{"compound": "praseodymium orthovanadate", "space_group": "I41/amd", "method": "r2SCAN", "bulk modulus B [GPa]": 124}
{"compound": "PbCu2FeSe4", "space_group": "I-42m", "method": "r2SCAN", "theoretical band gap E_g [eV]": 0.0}
{"compound": "ZnLaPO", "space_group": "P4/nmm", "system": "(101)-oriented surface", "method": "r2SCAN", "γ_surf [J/m²]": 0.9}
{"compound": "Ti2V2C3", "space_group": "C2/m", "method": "phonons alone in r2SCAN, at 300 K", "r2SCAN electron mean free path at 300 K [nm]": 9.0}
{"compound": "AgLaBa2F8", "space_group": "I4/mmm", "method": "r2SCAN", "ρ_calc [g/cm³]": 5.19, "formation energy ΔE_cp relative to the most competing phases [meV atom⁻¹]": 49, "atomisation energy per atom [eV/atom]": 5.22}
{"compound": "chalcopyrite-ordered GaSb0.5As0.5", "method": "Boltzmann equation in r2SCAN+rVV10", "ratio of κ_L in the most conductive direction to that in the least conductive at 300 K (Boltzmann transport, r²SCAN)": 1.14, "κ_lat along the lowest-conductivity axis (T = 300 K, BTE, r²SCAN) [W m⁻¹ K⁻¹]": 19.90, "r2SCAN+vdW average phonon linewidth-to-frequency ratio at 300 K [%]": 0.5, "orientation-averaged phonon thermal conductivity at 300 K from r²SCAN Boltzmann transport calculations [W m⁻¹ K⁻¹]": 21.75}
{"compound": "Bi4Sn2Tl3", "space_group": "Cccm", "method": "r2SCAN+rVV10", "theoretical band gap E_g [eV]": 0.0}
{"compound": "MnAs2Se4", "space_group": "C2/m", "method": "r2SCAN+rVV10", "net spin moment [Bohr magnetons per atom]": 0.0}
{"compound": "Zn5Ir3", "space_group": "Cmmm", "method": "r2SCAN", "elastic shear modulus [GPa]": 66, "elastic modulus (E) [GPa]": 177}
{"compound": "Mn3NbTi3", "space_group": "P-6m2", "method": "r2SCAN", "heat of formation [eV/atom]": -0.1}
{"compound": "ordered Sc1.5In0.5N", "space_group": "P63/mmc", "method": "r2SCAN", "phonon-limited electrical resistivity at 300 K in the lowest-resistivity direction [micro-ohm cm]": 12.21}
{"compound": "Ru3Sc3BP2", "space_group": "P-62m", "method": "r2SCAN", "volume [A^3/atom]": 14}